monoclinic Cl6 K3 Na1 Tl2 (C2/m) by HSE06 -> theoretical band gap 4.80 eV
monoclinic C$_8$H$_4$B$_2$S$_6$ (P2$_1$/c) by r2SCAN+rVV10 -> electron mass (along b) 2.9 m_e, electron mass (at 21° from [101]) 6.4 m_e, electron mass (at 23° from [10−1]) 10 m_e
cubic Al3 O8 Pb2 Sm1 (Pn-3m) by r2SCAN -> mean Bader basin volume (Pb) 25.3 Å³, mean Bader basin volume (Sm) 15.5 Å³, mean Bader basin volume (Al) 3.5 Å³, mean Bader basin volume (O) 17.3 Å³
tetragonal CsTlCl$_3$ (cesium thallium trichloride) (I4/m) by r2SCAN+rVV10 -> distance to the next valence band 1.41 eV
Mg2SBr2 (R-3m) by r2SCAN+rVV10 -> nearest neighbours (Mg–S) 2.63 Å, nearest neighbours (Mg–Br) 2.65 Å
monoclinic B5 K2 O12 Sr1 V1 (P2$_1$) by HSE06 -> theoretical least direct gap 5.70 eV, theoretical band gap with spin-orbit coupling 5.69 eV
Cd2(SeO3)F2 (Pnma) by r2SCAN shifted to the HSE06 gap -> refractive index at long wavelengths 1.76, electronic permittivity 3.08, refractive index at 589 nm 1.78, birefringence at long wavelengths 0.092, birefringence at 589 nm 0.100, Abbe number 38
tetragonal Br7 Cd2 Cs2 Rb1 (I4/mmm) by r2SCAN + spin-orbit coupling -> valence spin splitting 0.00 meV, valence spin splitting coefficient α 0.00 eV Å, conduction spin splitting 0.00 meV, conduction spin splitting coefficient α 0.00 eV Å